DFT results

The initial uptake of bis(ethylcyclopentadienyl)ruthenium after the inhibitor 1-hexyne (100 Pa; a full layer wherever it stays) on bare Ru(0001) versus amorphous Si3N4 with surface densities of 4.3 nm⁻² NH2 and 4.3 nm⁻² NH (precursor at 10 Pa) was studied in transition-state theory on r2SCAN+rVV10 (no better than guessing on published processes) (remark: this method missed its lab check on sticking probabilities; first steps on ideal surfaces, not a film's selectivity; one patch of a glass that a learned potential made; the slab has a lower form; this approach missed its lab check on selectivity; uptake on Ru(0001) is rough; uptake on Si3N4 is rough), where its orders of magnitude by which uptake on Ru(0001) is faster than on Si3N4 at 150 °C equals -38.4, its orders of magnitude by which uptake on Ru(0001) is faster than on Si3N4 at 250 °C equals -31.1 and its orders of magnitude by which uptake on Ru(0001) is faster than on Si3N4 at 350 °C equals -26.1.